[r2SCAN meta-GGA] tetragonal Ga2Te5 in I4/m: heat of formation = -0.30 eV/atom
[r2SCAN-L] orthorhombic NbTa2HfC4 in Pmm2: heat of formation = -0.81 eV/atom
[rVV10] monoclinic ZrSiP2 in Pm: heat of formation = -0.71 eV/atom
[rVV10] tetragonal MnSr2O2Cl2 in I4/mmm: heat of formation = -2.47 eV/atom
[r2SCAN meta-GGA] trigonal BGa3Al4N8 in P3m1: heat of formation = -1.08 eV/atom
[r2SCAN+D3(BJ)-ATM] trigonal Nb2LuK3O8 in P-3m1: heat of formation = -2.85 eV/atom
[HSE06 hybrid DFT] K2PbSnBi2 in P3m1: heat of formation = -0.30 eV/atom
[TM] trigonal ScLaN2 in P3m1 (remark: doubtful: it includes the strain energy of another functional's geometry): heat of formation = -1.54 eV/atom
[DFT-LDA] rhombohedral NbTaAgLiO6 in R3: heat of formation = -2.61 eV/atom
[SevenNet-0+D3(BJ) (machine-learned potential)] tetragonal La2SrSe2F4 in I4/mmm: heat of formation = -3.38 eV/atom
[SevenNet-0 (machine-learned potential)] monoclinic Bi3ScAs4O16 in P2: heat of formation = -1.54 eV/atom
[GGA-PBEsol] hexagonal Na2SeS in P63mc: heat of formation = -0.82 eV/atom
[DFT-LDA] Sr2CdSe2F2 in P-4m2 (remark: doubtful: it includes the strain energy of another functional's geometry): heat of formation = -2.55 eV/atom
[GGA-PBEsol] tetragonal GaMoNbTi in P4mm: heat of formation = -0.34 eV/atom
[GGA-PBEsol] tetragonal TaNaN2 in I-42d: heat of formation = -0.95 eV/atom
[rVV10] tetragonal V3Se2 in I4/mmm: heat of formation = -0.46 eV/atom
[DFT-LDA] MgCd4S5 in I-4m2: heat of formation = -0.82 eV/atom
[OFR2] tetragonal Hf2Si in I4/mcm: heat of formation = -0.75 eV/atom; vs measured: formation enthalpy -188.3 kJ/mol
[HSE06 hybrid DFT] Ta2NbGa2 in P4/mbm: heat of formation = -0.40 eV/atom
[optB86b-vdW] CaLiLuIn in F-43m: heat of formation = -0.25 eV/atom
[HSE06 hybrid DFT] monoclinic CoAgS2 in C2/m: heat of formation = -0.45 eV/atom
[PET-OMAD-S+D3(BJ) (machine-learned potential)] orthorhombic Ag2Te in P212121: heat of formation = 0.02 eV/atom; vs measured: Ag2Te (monoclinic, P21/c): formation enthalpy -36 kJ/mol (298 K)
[PET-MAD-S 1.6 (machine-learned potential)] monoclinic Ag2K2Rb2AsP in Pm: heat of formation = -0.46 eV/atom
[GGA-PBEsol] hexagonal BeNaSb in P63/mmc: heat of formation = -0.17 eV/atom